Computed values

crystal  system  functional  remark  reactive chemisorption energy, gas-phase reference (negative = exothermic) [eV]
HfCl4 adsorbate on a clean bixbyite In2O3(111) slab  coverage 0.56 per nm², reacted: split into HfCl3 (on In and O) and Cl (on In), 1 Hf-Cl bond opened  r2SCAN+rVV10  not checked against measurements; other products may be lower  -3.62
H2 adsorbed on bare Cu(111)  coverage 1.14 per nm², reacted: split into 2 × H (on Cu), 1 H-H bond opened  vdW-DF2  the same calculation in r2SCAN+rVV10 missed its lab check; other products may be lower  0.46
hexafluoroacetylacetone (enol) adsorbed on Si(100)-(2×1), with one H on each dimer atom  coverage 0.85 per nm², reacted: C5H3O2F6 (with H from the surface, on Si)  r2SCAN+rVV10  not checked against measurements; other products may be lower  -1.67
SiCl4 adsorbed on bare NiAl(110)  coverage 1.08 per nm², reacted: split into SiCl3 (on Al and Ni) and Cl (on Al and Ni), 1 Si-Cl bond opened  r2SCAN+rVV10  this method missed its lab check; other products may be lower  -1.56